crystal & symmetry & system & functional & remark & result \\
\hline
Mn diffusion along the Cu(111)/N-terminated WC-type TaN(0001) coincidence interface & - & lattices matched 4:3 by surface cells, in-plane rotation 30°, TaN lattice strained to fit by -0.6% and -0.6% & RPBE & the same calculation in r2SCAN missed its lab check; an idealized interface & E_seg relative to the most stable bulk Cu site (negative = bound) -0.85 eV \\
the gas-phase ligand exchange Co(tmeda)Cl2 + SiH2Cl2 → CoH(tmeda)Cl + SiHCl3 & - & tmeda: tetramethylethylenediamine & ωB97M-V//ωB97X-D3(BJ) & not checked against measurements; the saddle lies below the separated products & 298 K activation enthalpy along the spin-quartet route from the free reactants 65.3 kJ/mol \\
Si(111), with one Br on each top Si atom & - & etch step (*Si)3SiBr + H2O(g) → (*Si)3Si(OH) + HBr(g) (H2O replacing Br), 1.15 nm² cell & transition-state theory on HSE06-D3(BJ)//r2SCAN+rVV10 with a CCSD(T) cluster correction & r2SCAN+rVV10 missed its lab check on barriers; a higher saddle may lie on the way & log10 of the reaction rate per free site in s⁻¹ from the gas phase at 1 Torr and 25 °C -26.8; log10 of the reaction rate per free site in s⁻¹ from the gas phase at 1 Torr and 250 °C -14.7; log10 of the reaction rate per free site in s⁻¹ from the gas phase at 1 Torr and 600 °C -8.2; log10 of the forward rate constant (s⁻¹) at 25 °C, starting from the adsorbed reactant -20.5 \\
2H-MoS2 & P6_3/mmc, hexagonal & C(S)-C(S) associate, 2H polytype, at the measured lattice, charge 0, D3h symmetry, local vibrational mode: the highest of 5, shared by the defect's C and C & hybrid DFT (HSE06) & - & harmonic frequency 731 1/cm \\
W & Im-3m & interstitial O at the ⟨100⟩ edge dislocation, Burgers vector ⟨100⟩, line along ⟨011⟩, glide plane (011), one defect per 8.9 Å of line & DFT (PBEsol) & - & nearest-neighbor distance of O at the dislocation core 2.03 Å; Löwdin atomic charge of O at the dislocation core -0.53 e; lowest-energy site to core center distance 1.8 Å; Voronoi excess volume of its most favourable core site before segregation 14.2 % \\
low-density non-crystalline InGaZnO4 (mass density 5.24 g/cm³) & - & In atom (bonded to 5 O; 3.12 Å from the defect) at interstitial H (charge +1; as a hydroxyl; nearest metals Ga at 2.4 Å, Ga at 2.6 Å, In at 2.8 Å, In at 3.1 Å and Zn at 3.3 Å) & DFT (r2SCAN) & such values missed their lab check, which had only other elements; a learned potential made the glass; includes a lasting rearrangement of the glass & ¹¹⁵In quadrupolar coupling constant C_Q 231 MHz; asymmetry parameter of the nuclear quadrupole interaction 0.67 \\
zircon-type HfSiO4 & - & Bi(Hf) defect, charge 0, spin 1/2, about D2d symmetry, nucleus: Si with 4 O at 1.62 to 1.63 Å, 3.67 Å from the atom with the most spin, mean of 4 alike & hybrid DFT (HSE06) & the isotropic part lacks core polarization & ²⁹Si isotropic hyperfine coupling constant -6.26 MHz; anisotropic HF interaction constant b for ²⁹Si (defined by A∥ = a + 2b) -1.41 MHz \\
Br-modified Ge(100) (4.7 Br atoms/nm² added to the clean p(2×2) buckled-dimer surface) & - & recoil ejection of Br from the surface, outermost Br atom with 1 Br-Ge bond to the surface, recoil along the outward surface normal, 1.28 nm² cell, 0 K & DFT (r2SCAN) & - & d(Br–Ge) for the bond to the surface before the kick 2.32 Å; net Bader charge of the kicked bromine atom prior to recoil -0.41 e \\
zinc-blende InP & F-43m & N on P's site next to P on In's site, in its lowest form at each charge & DD-r2SCAN & the pair may not be bound & min eig(P_ij), elastic dipole tensor, q = +2, E_F − E_VBM = 0 (positive for expansion) -15.8 eV; second-largest principal value of the elastic dipole tensor P_ij at q = +2 with the Fermi level at the valence band edge (positive sign for expansion) -14.5 eV; most positive principal value of the elastic dipole tensor for charge state +2, Fermi level pinned at the VBM (positive for an expansive defect) -7.3 eV \\
zincblende ZnTe & - & O(i) defect, at the global minimum of its migration energy profile & DFT (r2SCAN) & not checked against measurements & relaxation volume of the defect with charge -2, electron chemical potential at the VBM 10.2 Å^3; relaxation volume (charge state -2, electron reservoir at the CBM) -22.1 Å^3 \\
clean Al(111) surface after addition of 3.6 Br/nm² & - & recoil ejection of Br from the surface, outermost Br atom with 1 Br-Al bond to the surface, recoil along the outward surface normal, 0.83 nm² cell, 0 K & DFT (r2SCAN) & - & d(Br–Al) for the bond to the surface before the kick 2.35 Å; net Bader charge of the kicked bromine atom prior to recoil -0.77 e; mean Bader charge ⟨q_Al⟩ of its bonding partners before the recoil 0.79 e \\
F on O's site in amorphous In-Ga-Zn oxide (In:Ga:Zn = 1:3:6) & - & at an O site originally bonded to Ga at 1.93 Å, Zn at 1.96 Å, Zn at 1.99 Å, Zn at 2.05 Å, Fermi level at the conduction band minimum, against ½F2 and ½O2 & HSE06 (relaxed in HSE06) & a learned potential made the glass; not checked against measurements; one site in one model; includes a lasting rearrangement of the glass & formation energy of the defect in the +1 charge state -0.94 eV \\